When V_O near the orthorhombic Hf0.5Zr0.5O2(100)/amorphous SiO2 interface (1.8 Å into the orthorhombic Hf0.5Zr0.5O2 from interface 1, at a site bonded to 2 Hf + 1 Zr) is calculated with TASK (remark: one site in one model; the defect moves or rebonds away from this site; the same calculation in HSE06 missed its lab check), the (+2/0) charge transition level above the VBM of orthorhombic Hf0.5Zr0.5O2 is 4.54 eV.